Computed values

formula & symmetry & system & theory & remark & result \\
\hline
In2SbAlP3As & Pm & - & HSE06 & - & calculated electronic band gap 0.00 eV \\
L12 TaRh$_3$ & - & -2.4% uniaxial strain parallel to [001] & PET-OMAD-S (machine-learned potential) & without LO-TO splitting & maximum zone-center phonon frequency (no LO-TO splitting) 232 cm^-1 \\
MgZn4S3Te2 & R3m & - & LDA & - & cell volume per atom 22.8 Å³/atom \\
TiFeCoSi & F-43m & - & r2SCAN & - & electronic DOS in a window of about ±0.2 eV centered on the Fermi energy 0.404 states/eV per atom; average Fermi velocity 2.813 10⁵ m/s; spin polarisation in the vicinity of the Fermi level 99.64 %; largest atomic spin magnetic moment 0.758 Bohr magnetons \\